DFT results

We ran r2SCAN molecular dynamics on the recoil ejection of HfF5 from the surface of rearranged form of amorphous HfO2 with F, then modified (O replaced by 2 F: 5.0 per nm²) (whole-group outward normal kick of HfF$_5$ (shared ligands counted), surface bonds 2 Hf-F + 4 F-Hf, Hf depth 1.82 Å below the highest atom, 1.19 nm² cell at 0 K) (remark: not checked against measurements; a learned potential made the glass) and found that its estimated final outward KE of escaped HfF$_4$ following a recoil of 12.35 eV is 3.33 eV and its estimated final outward KE of escaped HfF$_4$ following a recoil of 20.54 eV is 8.61 eV.